Computed values

crystal & symmetry & case & theory & magnetic moment per atom [μB per atom] \\
\hline
Co$_{3}$PdNi$_{8}$ & No. 12 & - & DFT (PBEsol) & 0.9 \\
Fe2CoPt3 & P2/m & - & DFT (PBEsol) & 1.5 \\
MnNi & No. 123 & on the lattice of MnCu & r2SCAN+rVV10 & 0.0 \\
MoWF10 & P-1 & - & r2SCAN+rVV10 & 0.2 \\
L12 CrPd$_{3}$ & No. 221 & - & MS0 & 0.0 \\
SrCuO2 & Cmcm & - & HISS & 0.2 \\
ScRuCo$_{2}$C & No. 123 & +1% biaxial strain in the (001) plane & HSE06 hybrid DFT & 0.5 \\
TiFeNiAl & No. 216 & +4.5% biaxial strain in the (001) plane & mBEEF & 0.2 \\
NiSnF$_{6}$ & No. 148 & -3% uniaxial strain along [0001], other dimensions held & DFT-LDA & 0.2 \\
AgFeS2 & I-4 & - & DFT (PBEsol) & 0.0 \\
YRuO3 & Pnma & +2.4% biaxial strain in the (010) plane & HSE06 hybrid DFT & 0.2 \\
Ni$_{2}$AgAu & No. 10 & - & r2SCAN+SOC & 0.3 \\